First-principles data

Ba2BiTaO6 (I4/m), on the lattice of Sr2BiTaO6 | DFT-LDA | directionally averaged hole effective mass (harmonic mean): 0.393 m_e
Ge2ZrHfO6 (P4/mmm) | DFT (PBEsol) | directionally averaged hole effective mass (harmonic mean): 1.614 m_e